First-principles data

With r2SCAN, we obtain for Mg3MnCo8 in R3m a Mn 3d electron count per atom (filled states) of 5.7, an occupied Mn 3d band center relative to the Fermi level of -2.65 eV, a Co 3d electron count per atom (filled states) of 7.8 and an occupied Co 3d band center relative to the Fermi level of -2.81 eV.
With r2SCAN, we obtain for HoPd2Sn in Fm-3m a Sn 5p electron count per atom (filled states) of 2.9 and an occupied Sn 5p band center relative to the Fermi level of -3.13 eV.
Calculations on CaLa2Sn in P4/mmm with r2SCAN yield a Sn 5p electron count per atom (filled states) of 3.3 and an occupied Sn 5p band center relative to the Fermi level of -1.90 eV.
Calculations on Hf3CrAl3Ge2 in P-62m with r2SCAN yield a Hf 5d electron count per atom (filled states) of 3.1, an occupied Hf 5d band center relative to the Fermi level of -2.84 eV, a Cr 3d electron count per atom (filled states) of 5.3, an occupied Cr 3d band center relative to the Fermi level of -1.97 eV, an Al 3p electron count per atom (filled states) of 2.2 and an occupied Al 3p band center relative to the Fermi level of -4.18 eV.
With r2SCAN, we obtain for Hf2Ni3Al9 in C2/c a Hf 5d electron count per atom (filled states) of 3.4, an occupied Hf 5d band center relative to the Fermi level of -2.71 eV, a Ni 3d electron count per atom (filled states) of 8.9, an occupied Ni 3d band center relative to the Fermi level of -3.04 eV, an Al 3p electron count per atom (filled states) of 2.2 and an occupied Al 3p band center relative to the Fermi level of -4.47 eV.
Calculations on KFe3(HAsO4)2(AsO4)2 in C2/c with r2SCAN+U yield a K 3p electron count per atom (filled states) of 6.0, a band center ε_3p − E_VBM of occupied K states of -10.67 eV, a Fe 3d electron count per atom (filled states) of 5.6, a band center ε_3d − E_VBM of occupied Fe states of -5.51 eV, a H 1s electron count per atom (filled states) of 0.3 and a band center ε_1s − E_VBM of occupied H states of -6.84 eV.
Calculations on Ti2V3Al3 in Pmmm with r2SCAN yield a Ti 3d electron count per atom (filled states) of 3.0, an occupied Ti 3d band center relative to the Fermi level of -1.60 eV, a V 3d electron count per atom (filled states) of 3.9, an occupied V 3d band center relative to the Fermi level of -1.49 eV, an Al 3p electron count per atom (filled states) of 2.5 and an occupied Al 3p band center relative to the Fermi level of -3.09 eV.
With r2SCAN+rVV10, we obtain for C18H16N2 in P21/c a C 2p electron count per atom (filled states) of 2.8, a band center ε_2p − E_VBM of occupied C states of -5.65 eV, a H 1s electron count per atom (filled states) of 0.7, a band center ε_1s − E_VBM of occupied H states of -6.64 eV, a N 2p electron count per atom (filled states) of 3.0 and a band center ε_2p − E_VBM of occupied N states of -6.23 eV.
Calculations on TlMnScSe3 in Cmcm with r2SCAN+rVV10 yield a Tl 6s electron count per atom (filled states) of 1.9, a band center ε_6s − E_VBM of occupied Tl states of -4.60 eV, a Tl 6p electron count per atom (filled states) of 1.0, a Mn 3d electron count per atom (filled states) of 5.4, a band center ε_3d − E_VBM of occupied Mn states of -2.73 eV and a Sc 3d electron count per atom (filled states) of 1.7.
With r2SCAN+U, we obtain for CaMnTeO6 in P-31c a Mn 3d electron count per atom (filled states) of 4.8, a band center ε_3d − E_VBM of occupied Mn states of -3.42 eV, a Te 5s electron count per atom (filled states) of 0.7, a band center ε_5s − E_VBM of occupied Te states of -8.92 eV, a Te 5p electron count per atom (filled states) of 1.2 and a band center ε_5p − E_VBM of occupied Te states of -5.04 eV.
With r2SCAN, we obtain for Ca2IrPdSn4 in Amm2 a Sn 5p electron count per atom (filled states) of 3.0 and an occupied Sn 5p band center relative to the Fermi level of -3.19 eV.
Calculations on Pt2CoGe in Fmmm with r2SCAN yield a Pt 5d electron count per atom (filled states) of 9.0, an occupied Pt 5d band center relative to the Fermi level of -4.03 eV, a Co 3d electron count per atom (filled states) of 7.8, an occupied Co 3d band center relative to the Fermi level of -2.44 eV, a Ge 4s electron count per atom (filled states) of 1.5 and an occupied Ge 4s band center relative to the Fermi level of -9.95 eV.
With r2SCAN, we obtain for La5NiIn2 in Pbam a La 5d electron count per atom (filled states) of 2.2, an occupied La 5d band center relative to the Fermi level of -1.33 eV, a La 4f electron count per atom (filled states) of 0.1, an occupied La 4f band center relative to the Fermi level of -1.05 eV, a Ni 3d electron count per atom (filled states) of 8.8 and an occupied Ni 3d band center relative to the Fermi level of -2.21 eV.
Calculations on K2Fe(CO3)2 in C2/m with r2SCAN+U yield an O 2p electron count per atom (filled states) of 4.9 and a band center ε_2p − E_VBM of occupied O states of -4.37 eV.
Calculations on C20H14Cl6Hg3N4 in P-1 with r2SCAN+rVV10 yield a Hg 5d electron count per atom (filled states) of 9.9, a band center ε_5d − E_VBM of occupied Hg states of -5.47 eV, a C 2p electron count per atom (filled states) of 2.8, a band center ε_2p − E_VBM of occupied C states of -4.75 eV, a N 2p electron count per atom (filled states) of 3.4 and a band center ε_2p − E_VBM of occupied N states of -4.32 eV.
With r2SCAN, we obtain for Li2Ga3SbO8 in R-3m a Sb 5p electron count per atom (filled states) of 1.1, a band center ε_5p − E_VBM of occupied Sb states of -4.14 eV, an O 2p electron count per atom (filled states) of 5.0 and a band center ε_2p − E_VBM of occupied O states of -2.06 eV.
With r2SCAN, we obtain for Ru2Ge in Pnma a Ru 4d electron count per atom (filled states) of 7.3, an occupied Ru 4d band center relative to the Fermi level of -2.64 eV, a Ge 4s electron count per atom (filled states) of 1.3, an occupied Ge 4s band center relative to the Fermi level of -9.83 eV, a Ge 4p electron count per atom (filled states) of 2.6 and an occupied Ge 4p band center relative to the Fermi level of -4.47 eV.
With r2SCAN+rVV10, we obtain for BaGeSe3 in Cmce a Ba 5p electron count per atom (filled states) of 6.0, a band center ε_5p − E_VBM of occupied Ba states of -12.68 eV, a Ge 4s electron count per atom (filled states) of 1.3, a band center ε_4s − E_VBM of occupied Ge states of -9.34 eV, a Ge 4p electron count per atom (filled states) of 2.2 and a Se 4p electron count per atom (filled states) of 4.7.
With r2SCAN+rVV10, we obtain for AuSn3As in C2/m an As 4s electron count per atom (filled states) of 1.7, an occupied As 4s band center relative to the Fermi level of -11.00 eV, an As 4p electron count per atom (filled states) of 3.5 and an occupied As 4p band center relative to the Fermi level of -3.24 eV.
Calculations on C18H14ClF3O2 in P21 with r2SCAN+rVV10 yield a Cl 3p electron count per atom (filled states) of 5.1, a band center ε_3p − E_VBM of occupied Cl states of -3.14 eV, a F 2p electron count per atom (filled states) of 5.2 and a band center ε_2p − E_VBM of occupied F states of -6.38 eV.
With r2SCAN+rVV10, we obtain for CoRhTe4 in P2/m a Co 3d electron count per atom (filled states) of 8.0, an occupied Co 3d band center relative to the Fermi level of -1.61 eV, a Rh 4d electron count per atom (filled states) of 8.4, an occupied Rh 4d band center relative to the Fermi level of -2.69 eV, a Te 5s electron count per atom (filled states) of 1.9 and an occupied Te 5s band center relative to the Fermi level of -11.53 eV.
Calculations on Nb2VRu in P4/mmm with r2SCAN yield a Nb 4d electron count per atom (filled states) of 4.2, an occupied Nb 4d band center relative to the Fermi level of -2.46 eV, a V 3d electron count per atom (filled states) of 3.9, an occupied V 3d band center relative to the Fermi level of -1.44 eV, a Ru 4d electron count per atom (filled states) of 7.3 and an occupied Ru 4d band center relative to the Fermi level of -3.12 eV.
With r2SCAN, we obtain for La3AlGe2 in Pnma a Ge 4s electron count per atom (filled states) of 1.3, an occupied Ge 4s band center relative to the Fermi level of -8.31 eV, a Ge 4p electron count per atom (filled states) of 3.0 and an occupied Ge 4p band center relative to the Fermi level of -2.05 eV.
With r2SCAN, we obtain for LaCr2Si2C in P4/mmm a La 5d electron count per atom (filled states) of 2.3, a La 4f electron count per atom (filled states) of 0.2, an occupied La 4f band center relative to the Fermi level of -2.11 eV, a Cr 3d electron count per atom (filled states) of 5.1, an occupied Cr 3d band center relative to the Fermi level of -2.63 eV and a Si 3p electron count per atom (filled states) of 2.8.